Simulation summary

Q: What does r2SCAN give for Cu2HgSiTeS3 (Cm)?
A: The ΔE_mix vs. I4̄2m Cu₂HgSiTe₄ and I4̄2m Cu₂HgSiS₄ is 31.35 meV atom⁻¹.

Task: estimate the HSE06 result for monoclinic Cu2 Hg1 S1 Si1 Te3 (Cm).
Answer: ΔE_mix vs. I4̄2m Cu₂HgSiTe₄ and I4̄2m Cu₂HgSiS₄ 21.91 meV atom⁻¹